First-principles data

Cd1 F6 Fe1 Li1 (space group P-31c) | r2SCANh | maximum local moment m_max 4.09 μ_B | saturation magnetic polarisation Js 0.00 T | FM stabilisation energy against the most favourable competing order -1 meV per magnetic atom
glaserite-type Rb3NaRu2O8 | HSE | calculated smallest direct gap 2.63 eV
CsMo3Se3 (space group P63/m) | r²SCAN | crystal density 5.91 g/cm³ | energy relative to the most stable decomposition products -64 meV/atom | cohesive energy 4.47 eV atom⁻¹ [expt.: density 6.15 g/cm³ (X-ray density)]
sphalerite-type CdSe | HSE | calculated Eg 1.48 eV [expt.: band gap 1.7 eV (sphalerite, 300 K, direct)]
As1 Rh1 Zr1 (space group F-43m) | r²SCAN | E(ZrBeSi-type) − E(this structure) 221 meV/atom
LiAg2F4 (space group Fddd), (110) surface | r²SCAN | specific surface energy 0.39 J m-2
ScSe5 (space group P-1) | r²SCAN | average volume per atom 28.4 A^3/atom
Cu2 K1 Nb1 S4 (space group Ama2) | r2SCAN+rVV10 | ΔHf -0.98 eV atom⁻¹
C1 F1 Pa1 (space group R-3m) | r²SCAN | average volume per atom 14.7 A^3/atom
Co3 Fe13 (space group P4/mmm) | r2SCAN+DMFT at 600 K with a fixed double counting, paramagnetic | charge gap of the paramagnetic DMFT solution 0.0 eV | largest single-axis instantaneous local moment from dynamical mean-field theory 2.44 μ_B | maximum persistent local magnetic moment along one axis in the paramagnetic state (DMFT) 2.00 μ_B
defect chalcopyrite ZnGa2Te4 | r²SCAN | modulus of rigidity (G) 22 GPa | Young's modulus 55 GPa
Ag2 Ni1 O2 (space group C2/m) | r²SCAN (remark: the magnetic order is undecided) | maximum local moment m_max 0.88 μ_B | saturation magnetic polarisation Js 0.00 T | absolute DOS spin polarization at EF 0.00 % | FM stabilisation energy against the most favourable competing order 0.0 meV per magnetic atom
Cr5SiB2 (space group I4/mcm) | r²SCAN | incompressibility 165 GPa
Al1 Cu1 S4 Zn2 (space group I-4) | r²SCAN | crystal density 3.83 g/cm³ | cohesive energy 3.75 eV atom⁻¹
Th2TcAl3 (space group P63/mmc), compare: mixture | DFT-LDA | calculated Kohn–Sham gap in the local-density approximation (LDA) 0.00 eV
quadruple perovskite LaCu3Cr4O12 | r2SCAN+U | calculated Eg 0.56 eV
Ga1 H5 Na2 (space group I4_1/amd) | r²SCAN (remark: the crystal is unstable) | decomposition energy per H2 released -0.12 eV per molecule
ordered W0.75Mo0.25 (space group Fm-3m) | HSE | calculated Eg 0.00 eV
Bi4 O11 Ta2 (space group P-1), (010) surface plane | r²SCAN | specific surface energy 0.59 J m-2
Cu1 K2 P1 (space group Cmcm) | r2SCAN+rVV10 | incompressibility 28 GPa
K1 Pt2 S3 (space group R-3m), (0001) surface plane | r²SCAN | ionization potential (IP) 3.39 eV
Fe2 Ga1 Tc1 (space group I4/mmm) | r²SCAN | μ_0M (r2SCAN) 0.00 T
Ca3 O6 Te1 (space group R-3), (11-20) surface plane | r²SCAN | specific surface energy 1.16 J m-2
ordered Ga0.5Al0.5Sb (space group I-42d) | HSE | calculated smallest direct gap 1.57 eV
Pb1 Te1 (space group P6_3/mmc), (10-13) surface plane | r2SCAN+rVV10 | specific surface energy 0.42 J m-2
Ca2 O3 Sr1 (space group P-3m1) | r²SCAN | magnetic moment per atom 0.00 Bohr magnetons per atom
Ba2CuIrO6 (space group I4/m) | PBEsol+DMFT at 600 K | proportion of states on the magnetic ions at the poorer edge of the DMFT band gap, defined as 0 if the gap is absent or set by a broad band 0.00 %
ordered CaTe0.25S0.75 (space group Pm-3m) | r²SCAN | modulus of rigidity (G) 37 GPa | Young's modulus 90 GPa
LaNi3Rh2 (space group P6/mmm) | r²SCAN | ΔHf -0.26 eV atom⁻¹
Ga4SbAs3 (space group P-43m) | r2SCAN+rVV10 | average volume per atom 23.9 A^3/atom
Sn1 Ti1 Zn2 (space group P4/mmm), (221) surface plane | r²SCAN | specific surface energy 1.09 J m-2
Ca2 Ir1 O5 (space group Pnma), (001) surface plane | r2SCAN+rVV10 | ionization potential (IP) 4.35 eV